Simulation summary

formula, system, theory, remark, lower limit of log₁₀[r_uptake(H-terminated Si)/r_uptake(SiO2)] at 150 °C, lower limit of log₁₀[r_uptake(H-terminated Si)/r_uptake(SiO2)] at 250 °C, lower limit of log₁₀[r_uptake(H-terminated Si)/r_uptake(SiO2)] at 350 °C, upper bound on log10 of the ratio of the uptake rate on H-terminated Si to that on SiO2 at 150 °C, upper bound on log10 of the ratio of the uptake rate on H-terminated Si to that on SiO2 at 250 °C, upper bound on log10 of the ratio of the uptake rate on H-terminated Si to that on SiO2 at 350 °C
H-terminated Si(100)-(2×1) (one H per dimer atom) vs. a-SiO2 (4.1 OH/nm²), "initial uptake of RuO4 with no inhibitor, precursor gas at 10 Pa", transition-state theory on r2SCAN+rVV10 (no better than guessing on published processes), "this method missed its lab check on sticking probabilities; first steps on ideal surfaces, not a film's selectivity; one patch of a glass that a learned potential made; the limits are for a further step that takes 1 s or no time; the slab has a lower form; this approach missed its lab check on selectivity; uptake on H-terminated Si may be too high", 11.3, 10.0, 9.1, 23.4, 22.0, 21.1